Calculated properties

1. OsAl2 in I4/mmm, (110) surface, 8.9 Å film: LAK (remark: doubtful: it includes the strain energy of another functional's geometry) surface energy 2.06 J/m²
2. NbMnAs in P6̄2m, (101̄0) surface, 16.7 Å film: PET-OMat-S (machine-learned potential) (remark: not the ground state) surface energy 1.75 J/m²
3. Fe2Pd8Al in C2/m, (100) surface, 19.8 Å film: EAM (force field) surface energy 1.86 J/m²
4. TiCu₂ in Cmcm, (010) surface, 11.3 Å film: SevenNet-l3i5 (machine-learned potential) surface energy 1.45 J/m²
5. Ta2AgAl3 in P63/mmc, (10-10) surface, 9.0 Å film: EAM (force field) surface energy 1.28 J/m²
6. Ag₂Al in C2/c, (100) surface, 3.5 Å film: HSE06 (remark: doubtful: it includes the strain energy of another functional's geometry) surface energy 1.04 J/m²
7. Ti₄In₃ in P6₃/m, (101̄1) surface, 7.8 Å film: vdW-DF3-opt1 (remark: doubtful: it includes the strain energy of another functional's geometry) surface energy 1.62 J/m²
8. ReB2-type RuB₂, (101̄0) surface, 5.0 Å film: SevenNet-l3i5 (machine-learned potential) surface energy 2.25 J/m²
9. ordered In₀.₆Al₀.₄P in C2/m, (010) surface, 7.5 Å film: r2SCAN surface energy 0.67 J/m²
10. Ti₂InN in R3̄m, (112̄0) surface, 7.7 Å film: r²SCAN+SOC surface energy 1.79 J/m²
11. Co₄Pt₄Ni in I4/mmm, (100) surface, 7.9 Å film: LDA (remark: doubtful: it includes the strain energy of another functional's geometry) surface energy 2.77 J/m²
12. AuSn₃Sb in P2₁/c, (010) surface, 6.7 Å film: r2SCAN surface energy 0.37 J/m²
13. ordered Cd₀.₅Hg₀.₅S in Pmc2₁, (010) surface, 7.2 Å film: r2SCAN surface energy 0.22 J/m²
14. ZrSi₂ in Cmcm, (100) surface, 7.3 Å film: SCAN+rVV10 (remark: doubtful: it includes the strain energy of another functional's geometry) surface energy 2.21 J/m²
15. BaYCuSe₃ in P2₁/m, (010) surface, 4.1 Å film: PBEsol surface energy 0.57 J/m²
16. Cs₄RuO₄ in I4/m, (100) surface, 17.0 Å film: MACE-MPA-0 (machine-learned potential) (remark: not the ground state) surface energy 0.19 J/m²
17. W₂Al₅ in P4/mbm, (100) surface, 18.2 Å film: WC (remark: doubtful: it includes the strain energy of another functional's geometry) surface energy 2.21 J/m²
18. Y6CuSe3S2 in C2/m, (010) surface, 17.8 Å film: PET-OMat-S (machine-learned potential) surface energy 0.84 J/m²
19. NpAl₄ in Imma, (100) surface, 6.6 Å film: PBEsol (remark: not the ground state) surface energy 1.41 J/m²
20. CoCu₅Al in R3m, (112̄0) surface, 3.8 Å film: PBEsol surface energy 1.84 J/m²
21. In₂Ga₂S₅Se in C2, (100) surface, 18.6 Å film: LDA (remark: doubtful: it includes the strain energy of another functional's geometry) surface energy 0.40 J/m²
22. Ta₅NbW₆ in Immm, (001) surface, 20.4 Å film: HSE06 (remark: doubtful: it includes the strain energy of another functional's geometry) surface energy 3.21 J/m²
23. Ga₂AlNP₂ in I4̄m2, (100) surface, 7.3 Å film: PBEsol surface energy 0.85 J/m²
24. Mg₂YAu in Cmcm, (001) surface, 12.0 Å film: HSE06 (remark: doubtful: it includes the strain energy of another functional's geometry) surface energy 1.00 J/m²